Calculated properties

monoclinic C₇H₄Cl₂Se (P2₁/m, monoclinic) by rVV10 (remark: without LO-TO splitting) → top optical phonon 3119 cm⁻¹
tetragonal Rb₂VSeCl₅ (I4mm, tetragonal) by PET-MAD-S 1.6 (machine-learned potential) → lowest optical phonon at the zone centre (negative if imaginary) 46.99 cm⁻¹
monoclinic C₇H₈N₄S (P2₁, monoclinic), ε_biax = -2% in the (001) plane by vdW-DF3-opt1 → calculated band gap 2.55 eV
hexagonal Ba₅Ga₅Sn (P-6m2, hexagonal) by N12 → energy of formation -0.48 eV per atom
monoclinic Cr₂P₂O₇ (P2₁/c, monoclinic) by DFT-PBEsol (remark: doubtful) → hole mass (harmonic mean over directions) 6.465 m_e
cubic BaSnS₃ (Pm-3m, cubic), 12 GPa by DFT (LDA) → volume 21.6 Å³ per atom
monoclinic SrMgSCl₂ (P2/m, monoclinic) by r²SCAN+rVV10 (remark: doubtful) → hole mass (harmonic mean over directions) 1.042 m_e
CsRb2Au3Sb2 (R-3m) by DFT-PBEsol → extinction coefficient at 193 nm 1.352
tetragonal PtNi₃ (I4/mmm, tetragonal), NSP calculation by DFT (LDA) (remark: doubtful: it includes the strain energy of another functional's geometry) → energy relative to the ferromagnetic start 21.05 meV per Ni atom
monoclinic Co₅B₂ (C2/c, monoclinic) by SevenNet-l3i5 (machine-learned potential) → energy of formation -0.25 eV per atom
monoclinic SnSTe (Cm, monoclinic) by DFT-HSE06 (remark: doubtful: it includes the strain energy of another functional's geometry) → energy of formation -0.10 eV per atom
monoclinic TaNb₂Ni₂Al₇ (Cm, monoclinic), uniaxial strain ε = +3% along [010] by HSEsol → calculated band gap 0.00 eV